Simulation summary

Formula; Space group; Case; Functional; Remark; Result
Hf6CrPb2; P-62m; -; rSCAN; -; density of states within about 0.4 eV of the Fermi level 0.767 states/eV per atom
ordered Sn₀.₂₅Ge₀.₆₈₇₅Si₀.₀₆₂₅; P3m1, No. 156; -; HSE03; -; density of states within about 0.4 eV of the Fermi level 0.101 states/eV per atom
SrPtCuGa2; P4/nmm; -; HSE06; -; density of states within about 0.4 eV of the Fermi level 0.369 states/eV per atom
Nb₂Co₂Cu; P4/mbm, No. 127; -; HSEsol; -; density of states within about 0.4 eV of the Fermi level 0.493 states/eV per atom
Ti₅Se₄; I4/m, No. 87; -; HISS; -; density of states within about 0.4 eV of the Fermi level 0.477 states/eV per atom
Sc₂V₃O₈; C2/m, No. 12; Cl_O center (next to 1 Sc and 2 V), 1 of 16 replaced; r²SCAN; doubtful: the average over energy may be far from the value at the Fermi level itself, and can even change the other way; density of states within about 0.4 eV of the Fermi level 0.256 states/eV per atom
BaMg4In8; C2/m; neutral H interstitial, 26-atom cell; r²SCAN; -; density of states within about 0.4 eV of the Fermi level 0.359 states/eV per atom
Ta2AlC MAX phase; P63/mmc; Co substituting for Ta, 1 in 16; r²SCAN+rVV10; -; density of states within about 0.4 eV of the Fermi level 0.363 states/eV per atom
FeIr3; Pm-3m; Mo substituting for Fe, 1 in 8; AM05; -; "density of states within about 0.4 eV of the Fermi level 1.147 states/eV per atom; spin polarisation near the Fermi level 13.27 %; net spin moment of the cell 21.96 μB; largest spin moment on one atom 2.782 μB"
Al₈C₃N₄; R3̄m, No. 166; Ag_Al center (next to 3 C), 1 of 24 replaced; v2-sregTM; -; density of states within about 0.4 eV of the Fermi level 0.114 states/eV per atom
SrRh₂P₂; I4/mmm, No. 139; Pᵢ⁰ center, 25-atom supercell; TPSS; -; density of states within about 0.4 eV of the Fermi level 0.630 states/eV per atom
B2 RuAl; -; -; TM; -; density of states within about 0.4 eV of the Fermi level 0.752 states/eV per atom
Hf9TiN4; P-1; middle pair; GGA-PBEsol; -; "density of states within about 0.4 eV of the Fermi level 0.589 states/eV per atom; interaction energy of the pair (negative for attraction) -0.082 eV"
AgIrAu₁₀; P1̄, No. 2; -; GGA-PBEsol; -; "density of states within about 0.4 eV of the Fermi level 0.387 states/eV per atom; shear modulus (Hill average) 32.66 GPa; Young's modulus (Hill average) 92.42 GPa; highest zone-centre vibration of the computed cell 170.4 cm⁻¹; energy of mixing from IrAu5 and AgAu5 in the C2/m structure 13.89 meV/atom; Poisson's ratio (Hill average) 0.415"
ordered ZrCuGe₀.₅Si₀.₅Sb; P4̄m2, No. 115; -; HISS; -; density of states within about 0.4 eV of the Fermi level 0.153 states/eV per atom
MgPd7Sb2As2; C2/m; -; TM; -; density of states within about 0.4 eV of the Fermi level 0.449 states/eV per atom